Calculated properties

| crystal | space group | case | method | remark | result |
|---|---|---|---|---|---|
| wurtzite AlN with 8.33% Yb on the cation sublattice | - | zero external stress, single Al₄₄Yb₄N₄₈ SQS cell, lowest-lying free (unconstrained) switching path found, 48-f.u. cell | HSE06 on r2SCAN+rVV10 geometries | not checked against measurements | energy barrier for polarization reversal 71.5 meV per formula unit |
| Mo(110) + 0.9 F nm⁻² (terrace) | - | etch step *Mo + *F → MoF(g) (the Mo is an adatom, and takes F from the terrace), surface area of 1.12 nm² per cell | r2SCAN+rVV10 | not checked against measurements; a higher saddle may lie on the way; the open-shell product is less sure | overall energy barrier, desorption included (largest energy rise from any state to any later state) 5.04 eV |
| hydroxylated alpha-Al₂O₃ (0001) surface with 15.3 bridging OH groups per square nanometre | - | reaction O-MoF5* + H2O → O-MoF4(OH)* + HF (co-reactant's ligand exchange; following O-H* + MoF6 → O-MoF5* + HF; the grafted Mo is bonded to one O of the surface), A = 1.37 nm² per surface cell | transition-state theory on ωB97M-V//r2SCAN+rVV10 | r2SCAN+rVV10 missed its lab check on barriers; the saddle may be that of another motion | log k (base 10, s⁻¹) referenced to the adsorbed state, T = 300 °C 3.2; log k (base 10, s⁻¹) referenced to the adsorbed state, T = 400 °C 4.1 |
| dissociation of adsorbed SiCl₂I into adsorbed SiClI and Cl on the Co/Si-terminated CoSi(100) surface | - | - | harmonic transition-state theory on r2SCAN+rVV10//rev-vdW-DF2 | the same calculation in rev-vdW-DF2 missed its lab check on barriers; the slab's lower magnetic state isn't used | log10(k_1/s⁻¹), forward step, T = 200 °C 10.5; log10(k_1/s⁻¹), forward step, T = 300 °C 10.9; log10(k_1/s⁻¹), forward step, T = 400 °C 11.2; common logarithm of the rate constant of the back reaction in s⁻¹ per site, at 300 °C and unit coverages 9.5 |
| the reaction Hdmpd* → dmpd* + H* on Ru(10-11) | - | Hdmpd: 2,4-dimethyl-1,3-pentadiene, dmpd: 2,4-dimethylpentadienyl | r2SCAN+rVV10//rev-vdW-DF2 | not checked against measurements | energy change of the surface reaction, each species adsorbed on its own -0.73 eV |
| Ag2 cluster adsorbed on Si(111) with 1 ML H (H to top Si atom ratio of 1:1) | - | before reaction with the surface | r2SCAN+rVV10 | this method missed its lab check | energy of the heaped or upright form less the flat-lying form -0.07 eV |
| gas-phase dissociation Mo(PhEt)(CO)2 → Mo(CO)2 + PhEt | - | PhEt: ethylbenzene | PBE0-D3(BJ)//ωB97X-D3(BJ) | not checked against measurements; a ground state's spin is unsure | energy required to break the bond at T = 0 K 3.00 eV |
| amorphous Ga-Zn oxide (Ga:Zn = 1:1) | - | Zn atom (neighbours O at 1.88, 1.94 and 1.94 Å; nearest metal Ga at 2.80 Å; 2.35 Å from the defect) at an O vacancy holding one H (charge 0; as H on metal; the missing O was bonded to 1 Ga and 3 Zn; nearest metals Zn at 1.7 Å, Zn at 2.0 Å, Ga at 2.2 Å, Zn at 2.3 Å and Ga at 3.3 Å) | HSE06 on r2SCAN geometries | not checked against measurements; a learned potential made the glass; the isotropic part lacks core polarization; this form is never the stable one in HSE06 | A_iso(⁶⁷Zn) 44.9 MHz; principal ⁶⁷Zn hyperfine coupling constant of smallest magnitude 36.2 MHz; intermediate-magnitude ⁶⁷Zn A-tensor principal component 42.8 MHz; largest-magnitude principal value of the ⁶⁷Zn hyperfine tensor 55.6 MHz |
| amorphous Si₂N₂O with surface coverages of 1.7 nm⁻² for NH₂, 3.4 nm⁻² for OH and 3.4 nm⁻² for NH | - | Mo(CO)6 adsorbed, cell footprint 1.18 nm², gas pressure set to 10 Pa | transition-state theory on rev-vdW-DF2//r2SCAN+rVV10 | not checked against measurements; one patch of a glass that a learned potential made; the slab has a lower form | log10 of the equilibrium fractional coverage by the intact molecule at 250 °C, ignoring reactions -9.1 |
| amorphous SiO2 with 4.1 OH per nm² | - | reaction O-H* + SiHCl3 → O-SiHCl2* + HCl, 1.45 nm² cell, gas at 10 Pa | transition-state theory on rev-vdW-DF2//r2SCAN+rVV10 | this method missed its lab check on sticking probabilities; one patch of a glass that a learned potential made; the adsorbed and transition states count from slightly different forms of the surface; the reference surface relaxed to a lower form; the slab has a lower form | Arrhenius activation energy for reaction from the adsorbed state (250 °C) 0.76 eV; log10(k/s⁻¹) from the adsorbed state at 250 °C 3.0 |
| As(OEt)3 adsorbed on bare Cu(111) | - | coverage 0.67 per nm², intact | vdW-DF2 | at best metastable, as a reacted form is lower in r2SCAN+rVV10 | shortest O_ads–Cu_surf bond distance 2.32 angstrom |
| bare TiN(100) surface | - | reaction BH3 → BH2* + H* (dissociative adsorption), A = 1.16 nm² per surface cell | RPBE//r2SCAN+rVV10 | not checked against measurements; its electronic state is in doubt | adsorption energy before reaction (negative if bound) -1.73 eV |
| β-silicon nitride | - | defect pair of a B dopant on a Si site and a H interstitial, charge 0, C1 symmetry, local vibrational mode: the highest of 4, mainly a stretch of N-H | RPBE at r2SCAN's lattice | - | harmonic frequency 3224 cm⁻¹ |
| atomic H adsorbed on Si-terminated C54-TiSi2(111) precovered with 3.7 N(CH3)2 per nm² | - | in-plane cell area 1.36 nm² | RPBE//rev-vdW-DF2 | the same calculation in rev-vdW-DF2 missed its lab check on clean surfaces | formation energy with H₂(g) as the reference state -0.23 eV; change in adsorption energy relative to the clean surface (positive = weaker binding) -0.10 eV |
| BN | P63mc | slip by 1/3[-12-10] on (10-10), between atomic planes 1.47 Å apart | r2SCAN | - | Burgers vector magnitude of the slip 2.544 angstrom |
| amorphous InGaZnO₄ (a-InGaZnO₄) | - | O atom (bonded to 3 In and 1 Zn; 3.90 Å from the defect) at an O vacancy holding two H (charge 0; as two H on metals; the missing O was bonded to 1 Ga and 2 Zn; nearest metals Zn at 1.5 Å, Zn at 2.7 Å, Zn at 2.8 Å, Zn at 3.5 Å and Ga at 3.5 Å) | r2SCAN | not checked against measurements; a learned potential made the glass; the structure isn't a minimum in HSE06; includes a lasting rearrangement of the glass; with the core hole its sign may differ | ΔE_B(O 1s, initial state) with respect to the pristine-film O average -0.03 eV; initial-state O 1s core-level shift (CLS) from the same atom's binding energy in the pristine structure -0.11 eV |
| Y,Sc-codoped polar orthorhombic (Pca2_1) Hf₀.₅Zr₀.₅O₂ with Y on 3.12% and Sc on 3.12% of the cation sites and compensating vacancies on 1.56% of the O sites | - | mechanically free, single SQS configuration Hf₁₅Zr₁₅YScO₆₃, uniform polarization flip, spacer layers turn polar and polar layers turn into spacers | r2SCAN+rVV10 | the band's highest image may be no saddle; another path to the same state is lower | average volume per cation in the transition-state structure 36.65 Å^3; calculated bandgap (at the transition state) 4.1 eV |
| gas-phase dissociation TiH(NHMe)3⁻ → Ti(NHMe)3⁻ + H | - | - | ωB97M-V//ωB97X-D3(BJ) | not checked against measurements; a ground state's spin is unsure | E_diss at 0 K 3.28 eV |
| tetragonal polymorph of ZrO₂ (P42/nmc) with 3.12% of its cation sites taken by In and 3.12% by Nb | - | σ = 0, single SQS configuration, Zr₃₀InNbO₆₄ | HSE06 on r2SCAN+rVV10 geometries | not checked against measurements | highest occupied level relative to that of the polar Pca2_1 phase, aligned at the anions -0.17 eV; CBM position referenced to the CBM of the polar Pca21 phase, using anion alignment 0.12 eV |
| hydrogenated amorphous silicon carbonitride (SiCN:H) with 39% H (modelled as Si36N22C28H54) | - | reaction Si-H + H2S → Si-SH + H2 of one molecule with one Si-H bond, at one 1.5 Å bond picked as typical, with the attacked Si bonded to 1 H, 1 N and 2 C, and the leaving H to 1 Si | rev-vdW-DF2 on r2SCAN+rVV10 geometries | the same calculation in r2SCAN+rVV10 missed its lab check on reaction energies; the glass is a bond-switching model | reaction energy E_rxn (w.r.t. the isolated molecule and bare glass, by-product outgassed, negative if downhill) -0.62 eV |
| wurtzite AlN with 16.7% Zn and 16.7% Ti on the cation sublattice | - | (0001) film, in-plane biaxial strain +3%, a single quasi-random Al₃₂Zn₈Ti₈N₄₈ configuration | LDA | the same calculation in r2SCAN+rVV10 missed its lab check | ε∞ (E ⊥ c) 5.82; extraordinary component of the high-frequency dielectric tensor, E ∥ c 6.26 |
| ZrO₂ (polar orthorhombic Pca2₁) doped with Cr on 12.5% of the cation sublattice and charge-balanced by vacancies on 3.12% of O sites | - | σ = 0, single SQS configuration, Zr₂₈Cr₄O₆₂ | r2SCAN+rVV10 | - | volume per cation 33.44 Å^3; mean anion polar displacement (fluorite reference) 0.198 angstrom; total magnetic moment of the cell (spin only, ferromagnetic initialization) 12 Bohr magnetons |
| reaction Rh(Me-amd)(CO)2(g) + 4 H2O(g) → Rh(s) + 2 CO2(g) + 2 HCN(g) + 2 CO(g) + 15/2 H2(g) | - | Me-amd: N,N'-dimethylacetamidinate | ωB97M(2) with measured sublimation enthalpies | the same calculation in ωB97M-V missed its lab check | ΔH_298K for the reaction 4.91 eV |
| hexagonal tantalum nitride (TaN) | P6̄m2 | WC-type phase, compressed in the [101̄0] direction under uniaxial stress conditions | r2SCAN | - | compressive true stress σ_true at 0.8% compressive strain 4.84 GPa; compressive true stress σ_true at 2% compressive strain 12.6 GPa; compressive true stress σ_true at 4% compressive strain 26.7 GPa; compressive true stress σ_true at 6% compressive strain 41.7 GPa; compressive true stress σ_true at 8% compressive strain 57.2 GPa; compressive true stress σ_true at 10% compressive strain 72.5 GPa |